{"formula": "zinc-blende GaAs", "case": "Ca interstitial migration, 2+ charge state", "xc": "r²SCAN", "migration barrier for 3D diffusion [eV]": 1.49}
{"formula": "tetragonal Sc5Bi4Te", "sg": "I4/m, #87", "case": "(1 1 0) surface, top layer ScBi, then ScBi, ScBi and ScBi", "xc": "r2SCAN+rVV10", "vacuum work function [eV]": 4.04}
{"formula": "cubic EuPt4In", "sg": "F-43m, #216", "case": "(1 0 0) surface, top layer Eu, then 2 Pt", "xc": "r²SCAN", "vacuum work function [eV]": 2.56}
{"formula": "Sr2(NO3)(OH)3", "sg": "P-62m", "case": "La on Sr's site", "xc": "HSE", "remark": "further charges may be stable", "(+/0) CTL above the VBM [eV]": 4.02, "(+/0) CTL below the CBM [eV]": 0.72}
{"formula": "2H-MoSeS", "sg": "P63mc", "case": "Nb on Mo's site", "xc": "r2SCAN+rVV10 with HSE06 band edges", "(0/-) CTL above the VBM [eV]": 0.08, "(0/-) CTL below the CBM [eV]": 1.28}
{"formula": "orthorhombic AsPO5", "sg": "P2_12_12_1, #19", "case": "(0 0 1) surface, top layer 2 O, then As, from the bulk band edges", "xc": "r²SCAN", "IP [eV]": 10.24}
{"formula": "Ba4Bi2O", "sg": "I4mm", "case": "O vacancy", "xc": "HSE", "remark": "further charges may be stable", "(2+/+) CTL above the VBM [eV]": 0.09, "(2+/+) CTL below the CBM [eV]": 0.98}
{"formula": "Al2(HPO3)3", "sg": "P63/m", "case": "(10-10) surface, ending in H over P", "xc": "r²SCAN", "energy of occupied surface states above the valence band maximum [eV]": 0.14, "energy separation of unfilled surface states below the conduction-band bottom [eV]": 2.87, "azimuthally averaged tensile surface stress [N/m]": -0.1}